Simulation summary

At the r2SCAN+rVV10 level, SmAsTe (Pnma) shows an elastic modulus c$_{44}$ of 46.2 GPa, an elastic modulus c$_{55}$ of 40.6 GPa and an elastic modulus c$_{66}$ of 71.2 GPa.

At the r2SCAN level, C14 Laves phase ScTc$_2$ (P6$_3$/mmc, no. 194) shows an elastic modulus c$_{11}$ of 248 GPa, an elastic modulus c$_{12}$ of 200 GPa, an elastic modulus c$_{13}$ of 155 GPa, an elastic modulus c$_{33}$ of 291 GPa and an elastic modulus c$_{44}$ of 31.8 GPa.

According to r2SCAN, Sc$_4$Pt$_2$Au (R-3m, no. 166) has an elastic modulus c$_{11}$ of 149 GPa, an elastic modulus c$_{12}$ of 115 GPa, an elastic modulus c$_{13}$ of 82.4 GPa, an elastic modulus c$_{33}$ of 161 GPa, an elastic modulus c$_{44}$ of 39.8 GPa and an elastic modulus c$_{14}$ of -8.4 GPa.

According to r2SCAN+rVV10, In6IrSe2S (P1) has an elastic modulus c$_{45}$ of -2.8 GPa, an elastic modulus c$_{46}$ of 1.6 GPa and an elastic modulus c$_{56}$ of -2.9 GPa.